Simulation summary

When CO₆Si₂ (space group C2) (pressure: 6 GPa) is calculated with DFT (LDA), the lattice parameter a is 7.308 angstrom, the b-axis length is 4.677 angstrom, the cell length c is 4.969 angstrom, the crystallographic density Dx is 3.211 g/cm3, the avg. NN distance rNN is 1.472 angstrom and the shortest C nearest-neighbour distance is 1.371 angstrom. We ran DFT-PBEsol on HfZr3C4 (space group Pm-3m) and found that its mean atomic volume is 12.6 Å3/atom. We ran DFT-PBE on NaLiNb2O6 (space group R3) (+1.5% uniaxial strain along [0001]) and found that its average strain perpendicular to the loading direction is -0.329 %. We ran DFT (LDA) on ordered HgS₀.₅Se₀.₅ (space group R3m) (in the unit cell of Pb₂SSe) (remark: doubtful) and found that its DOS within ~0.2 eV of EF is 0.035 states/eV per atom.